Simulation summary

| Formula | Case | Functional | Remark | Bader charge of the Zn atom [e] | Total Bader charge of the ligands [e] | Outward displacement of the Zn atom [Å] | Length of the Zn atom's shortest bond to the surface [Å] | Number of the Zn atom's remaining bonds to the surface |
|---|---|---|---|---|---|---|---|---|
| bare wurtzite ZnO(10-10) | top Zn atom (originally bonded to 3 O) carrying 2 Cl and 2 py (the surface has 2 H on its O atoms; py = pyridine), 1.34 nm² cell | r²SCAN+rVV10 | a state may be metastable | 1.26 | -1.15 | 2.32 | 1.94 | 1 |